Simulation summary

## diamond cubic silicon (Fd-3m), N–Se complex (N_{Si}–Se_{Si}), charge +1, C3v symmetry, local vibrational mode: the only one, 2-fold degenerate
r2SCAN results
ω_harm: 676 cm^-1
harmonic wavenumber for a supercell of 64 lattice sites: 679 cm^-1
ν̃_harm (¹⁴N → ¹⁵N at the defect's N): 658 cm^-1

## SiO2 (amorphous, surface OH: 4.1 nm⁻²), band of the umbrella of CH3 bonded to O (2 modes per cell) at the reacting site after the step O-H* + SiPh(OMe)3 → O-SiPh(OMe)2* + MeOH, 1.5 nm² surface cell
r²SCAN+rVV10 results
remark: such values missed their lab check in r2SCAN+rVV10; one small patch, and a learned potential made the glass; the product may have lower forms
intensity-weighted centroid of the harmonic frequencies: 1474 cm^-1
harmonic wavenumber with deuterium substituted for hydrogen: 1108 cm^-1